[DFT (r2SCAN)] 4H-SiC in P63mc, interstitial B, 4H polytype, charge +3 (remark: such values missed their lab check): mean initial-state C 1s binding energy shift of 4 atoms at 1.7 Å from the defect centre, relative to the pristine crystal = 2.29 eV, mean initial-state C 1s binding energy shift of 5 atoms at 3.6 Å from the defect centre, relative to the pristine crystal = 1.09 eV